[r2SCAN+rVV10] Ca6Bi2AsP in P21/c: electrons per atom (filled shells, Bi 6s) = 1.8, band centre from the valence band top (filled shells, Bi 6s) = -9.70 eV, electrons per atom (filled shells, Bi 6p) = 4.9, band centre from the valence band top (filled shells, Bi 6p) = -1.08 eV, electrons per atom (filled shells, As 4s) = 1.8, band centre from the valence band top (filled shells, As 4s) = -9.56 eV
[r2SCAN] La2 P1 Rh1 in Amm2: electrons per atom (filled shells, La 5d) = 2.0, band centre from the Fermi level (filled shells, La 5d) = -2.28 eV, electrons per atom (filled shells, La 4f) = 0.2, band centre from the Fermi level (filled shells, La 4f) = -1.64 eV, electrons per atom (filled shells, Rh 4d) = 8.4, band centre from the Fermi level (filled shells, Rh 4d) = -2.04 eV
[r2SCAN] Hf1 Li1 Rh1 Sn1 in F-43m: formation energy = -0.77 eV/atom
[r2SCAN] Ca2 Ir1 Ni1 Zn1 in Imm2, 193Ir Mössbauer resonance: isomer shift against Ir metal (Ir) = 1.61 mm/s
[r2SCAN+rVV10] BaZrSe3 in C2221: calculated band gap = 0.00 eV
[r2SCAN] V5Zn2Ga2 in C2/m: field gradient Vzz (Zn) = -5.55 ×10²¹ V/m², field gradient's asymmetry (Zn) = 0.02, quadrupole coupling size (Zn) = 16.4 MHz, highest NQR line (Zn) = 4.91 MHz, field gradient Vzz (Ga) = 2.81 ×10²¹ V/m², field gradient's asymmetry (Ga) = 0.05
[r2SCAN] Mg2Mn12As7 in Pm: formation energy = -0.36 eV/atom
[r2SCAN+U] La2CuFeO6 in C2/m: quadrupole coupling size (Cu) = 3.51 MHz, highest NQR line (Cu) = 1.77 MHz, field gradient Vzz (Fe) = -0.58 ×10²¹ V/m², field gradient's asymmetry (Fe) = 0.42